DFT results

1. TiAlN2 [I41/amd], V_N–I complex, I with 3 Al + 3 Ti + 10 N neighbours: DFT-r2SCAN (remark: not checked against measurements; the small cell strains the interstitial, raising its energy; the small cell strains the trapped impurity, raising its energy) ZPE-uncorrected E_bind(I_i–vacancy) with attraction taken as positive 5.89 eV, interstitial I–vacancy binding energy including zero-point energy (positive = attractive) 5.89 eV
2. reaction Al(CH3)2Cl* → Al(CH3)2* + Cl* on Al-terminated γ-TiAl(110) precovered with 7.3 Br per nm², supercell area of 1.37 nm²: r²SCAN+rVV10//rev-vdW-DF2 (remark: the same calculation in rev-vdW-DF2 missed its lab check on clean surfaces' barriers; the surface itself rearranges; the layer has a lower arrangement that the search missed; may include a further rebuilding of the surface; the slab's lower magnetic state isn't used) intrinsic activation energy of the surface step, from the adsorbed reactant 0.57 eV
3. surface reaction CCCHCO_ads → CHCC_ads + CO_ads over Rh(100): optB88-vdW//rev-vdW-DF2 (remark: the same calculation in rev-vdW-DF2 missed its lab check) intrinsic activation energy of the surface step, from the adsorbed reactant 0.53 eV
4. gas-phase dissociative electron attachment e⁻ + Zr(OMe)4(NCMe) → Zr(OMe)4⁻ + MeCN, NCMe: acetonitrile: B2GP-PLYP-D3(BJ)//ωB97X-D3(BJ) (remark: not checked against measurements) thermochemical reaction threshold ΔE(0 K) 0.92 eV
5. N vacancy with added F near the interface of Si3N4 on the polar faces of GaN, 1.2 Å into amorphous Si3N4 from interface 1 (Ga face, (0001), of GaN): HISS (remark: one site in one model; a metastable level in HSE06; the same calculation in HSE06 missed its lab check) +2/+1 CTL relative to the GaN VBM 2.92 eV, +1/0 CTL relative to the GaN VBM 2.59 eV
6. 4H-SiC, Sc_Si–B_Si complex, 4H polytype, charge -1, spin 1/2, on the hexagonal site of Si and the quasi-cubic site of Si, about Cs symmetry, nucleus: Sc with 5 C at 2.09 to 2.81 Å, part of the defect, 2.15 Å from the atom with the most spin: DFT-HSE06 net spin within the atom's Voronoi cell 0.108 electrons, local s-channel spin population (PAW-sphere projection) 0.009 electrons, p-orbital spin population in the atom's PAW sphere 0.031 electrons, integrated d spin density inside the atomic PAW sphere 0.101 electrons
7. initially bare tetragonal SrTiO3(001), TiO2-ended, after adsorbing 2.5 HF per nm², 1.21 nm² cell: r²SCAN+rVV10 (remark: a rebuilt layer, which a real surface needn't reach) average Bader charge, before surface modification, on surface O atoms that receive 1 added H -1.25 e, Q_Bader (mean, after modification) of surface O bonded to 1 added H -1.30 e, mean length of the intact back bonds to Sr, Ti before the modification (surface O bonded to 1 H of the added atoms) 2.313 Å, mean length of the intact back bonds to Sr, Ti after the modification (surface O bonded to 1 H of the added atoms) 2.616 Å
8. Janus monolayer of SnS-type SnSiS2 with the SiS half above and the SnS half below, polar shift rotated to zigzag, polar-phase lattice parameters: r²SCAN+rVV10 (remark: not checked against measurements; the gap closes away from the polar form, so it's sensitive to the k-mesh) relative energy (polar phase set to zero) 881.08 meV per 4-atom cell
9. monoclinic HfO2, Mg_Hf–C_O complex, charge +1, spin 1/2, on the O site with 3 Hf at a mean 2.08 Å, about C1 symmetry, nucleus: O with 4 Hf at 2.12 to 2.27 Å and 1 O at 2.42 Å, 2.47 Å from the atom with the most spin: PBEsol on HSE06 geometries ¹⁷O A_iso -8.04 MHz, anisotropic part b of the ¹⁷O hyperfine interaction (A∥ = a_iso + 2b) -2.86 MHz, CQ(¹⁷O) -0.90 MHz, net spin within the atom's Voronoi cell 0.023 electrons
10. amorphous InGaZnO_x (In/Ga/Zn molar ratio 3/1/1), O atom (of a hydroxyl; neighbours Zn at 2.02 Å (which has 4 O), In at 2.19 Å (6 O), In at 2.35 Å (6 O); H at 0.990 Å; 0.99 Å from the defect) at interstitial H (charge +1; as a hydroxyl; nearest metals Zn at 2.3 Å, In at 2.6 Å, In at 2.6 Å, In at 2.6 Å and In at 3.0 Å): r²SCAN ΔSCF (remark: a learned potential made the glass; the structure isn't a minimum in HSE06; includes a lasting rearrangement of the glass; without the cell's charged background, about 0.2 eV higher per unit of positive charge) ΔBE(O 1s) relative to the O mean in the defect-free film 1.86 eV
11. m-ZrO2, Y_Zr–C_O complex, charge -1, on the O site with 4 Zr at 2.15 to 2.27 Å, atom: O with 2 Zr at 2.01 to 2.11 Å and 1 Y at 2.22 Å, 2.2 Å from the defect: r²SCAN ΔSCF (remark: such values missed their lab check) oxygen 1s core-electron binding energy minus its value at the same site in the defect-free lattice -0.57 eV, O 1s core-level binding energy shift relative to the average over O sites in the perfect crystal -0.79 eV, O 1s BE shift due to initial-state effects, relative to the same lattice site in the pristine bulk -0.59 eV, screening contribution to the O 1s binding-energy shift with respect to the corresponding site in the pristine crystal 0.02 eV
12. fully strained Al0.25Ga0.75As on (001) GaAs, Al atom (bonded to 1 Ga at 2.39 Å and 3 As at 2.46 to 2.47 Å; bonded to the added Ga; 3.5 Å into the Al0.25Ga0.75As from the interface) at Ga on As's site (charge -2; 5.0 Å into the Al0.25Ga0.75As from the interface) in a stack: HSE06 ΔSCF (remark: atoms' shifts narrowly missed their lab check; one small model of the interface; the alloy is an ordered stand-in; the frozen core made Al's shifts 12% off in test molecules) Al 2p core-level shift relative to the same atom in the defect-free structure -1.37 eV